Computed values

Within DFT-r2SCAN, YGa2Al (Pnma) is found to have a mean Y Bader volume of 16.8 Å3, a mean Ga Bader volume of 24.8 Å3 and a mean Al Bader volume of 12.1 Å3.

NdPdSn (Pnma) was studied in DFT-r2SCAN, where its ε_2^inter(3 eV) equals 10 and its ε_2^inter(5 eV) equals 7.4.

Within DFT-r2SCAN, MgGa14Sn (Amm2) is found to have a mean net atomic charge of Mg from Bader analysis of 1.52 e, a mean net atomic charge of Ga from Bader analysis of -0.10 e and a mean net atomic charge of Sn from Bader analysis of -0.13 e.

CsCo2PaO6 (Cmcm) was studied in DFT-HSE06, where its calculated band-gap energy equals 3.44 eV.

Within r2SCAN shifted to the HSE06 gap, MgNb2Rh3Bi3 (Cc) is found to have a refractive index extrapolated to infinite wavelength of 4.36, a clamped-ion dielectric permittivity ε(∞) of 19.0, a refractive index at a wavelength of 589 nm of 5.83, a Δn(λ → ∞) of 0.056, a birefringence value (Δn) at λ = 589 nm of 0.544 and a direct-transition absorption onset at α = 1 × 10⁴ cm⁻¹ of 1.50 eV.

MnAu3 (I4/mmm) was studied in DFT-r2SCAN, where its g(E_F) equals 0.35 per eV per atom.

ordered BaMg2.5Zn2.5 (Pmmm) was studied in DFT-r2SCAN, where its optical absorption per unit volume of a small spherical particle in water between 400 and 700 nm equals 17 μm²/μm³ and its optical absorption per unit volume of a small spherical particle in water between 700 and 1350 nm equals 3.8 μm²/μm³.

Within DFT-r2SCAN, La2Ag2Si3 (Cmcm) is found to have a real relative permittivity (n² − k²) at 633 nm of 7.3 and an imaginary permittivity ε″ at 633 nm of 22.

Within DFT-r2SCAN, Ti10VSb5 (I422) is found to have an abs(m_spin) on V (SOC) of 1.14 μ_B.

Within DFT-r2SCAN, Ce3Y2ThN6 (C2/m) is found to have a formation energy per atom of -1.79 eV atom⁻¹.

TiNb2Zn (P4/mmm) was studied in DFT-r2SCAN, where its mean Ti Bader volume equals 11.6 Å3, its mean Nb Bader volume equals 18.6 Å3 and its mean Zn Bader volume equals 17.7 Å3.

Within DFT-HSE06, CrTe3 (P21/c) is found to have a calculated band-gap energy of 0.87 eV. Experiment gives CrTe3 (P21/c) a band gap of 0.9 eV (monolayer, film, approximate, MBE-grown).

Within DFT-r2SCAN, FeCo8 (I4/mmm) is found to have a CIE 1976 lightness of 83, a CIELAB a* of -1, a b* coordinate in CIELAB colour space of 7 and a C* of 7.

K3NiBrF6 (P4/mbm) was studied in r2SCAN+U, where its size of the Br NMR quadrupolar coupling C_Q equals 9.06 MHz and its highest NQR transition frequency for Br equals 4.53 MHz.

Within DFT-r2SCAN, ScNi4Al8 (I4/mmm) is found to have an ε_2^inter(0.5 eV) of 66, an ε_2^inter(0.75 eV) of 48, an ε_2^inter(1 eV) of 40, an ε_2^inter(1.25 eV) of 32, an ε_2^inter(1.5 eV) of 23 and an ε_2^inter(2 eV) of 17.

Within r2SCAN+rVV10, Au2SiS3 (Cmc21) is found to have a n(Au 5d) per atom summed over filled states of 9.6, a DOS-weighted average of E − E_VBM over occupied Au 5d states of -3.58 eV, a n(Si 3p) per atom summed over filled states of 2.2, a n(S 3p) per atom summed over filled states of 4.6 and a DOS-weighted average of E − E_VBM over occupied S 3p states of -4.12 eV.

LiNiAsO4 (Pnma) was studied in r2SCAN+U, where its n-type DOS effective mass equals 0.47 mₑ, its effective density of states in the conduction band at room temperature equals 8.2e+18 cm^-3, its energy difference from the first conduction band to the next with the same spin equals 0.59 eV, its m_h* equals 9.4 mₑ, its m_h* (DOS) equals 14 mₑ and its 300 K effective density of valence-band states N_V equals 1.3e+21 cm^-3.

YCoSn (P-62m) was studied in DFT-r2SCAN, where its calculated band gap in the presence of spin-orbit coupling equals 0.00 eV.

CoIn(BO3)2 (R-3) was studied in r2SCAN+U, where its basal-plane hole effective mass equals 3.5 mₑ and its hole effective mass along [001] equals 1.6 mₑ.

Cr5Te2Se6 (C2/m) was studied in DFT-HSE06, where its calculated band-gap energy equals 0.00 eV.

Within DFT-r2SCAN, BaPt(BO3)2 (R-3) is found to have a mean Ba Bader volume of 24.6 Å3, a mean Pt Bader volume of 12.4 Å3, a mean B Bader volume of 1.7 Å3 and a mean O Bader volume of 14.1 Å3.

CrVSe3 (P21/m) was studied in DFT-HSE06, where its calculated minimum direct energy gap equals 1.02 eV.

NbRuAs (F-43m) was studied in DFT-r2SCAN, where its formation energy per atom equals -0.60 eV atom⁻¹.

NiV2O6 (C2/c) was studied in r2SCAN+U, where its Ni local moment equals 1.70 μ_B and its V local moment equals 0.05 μ_B.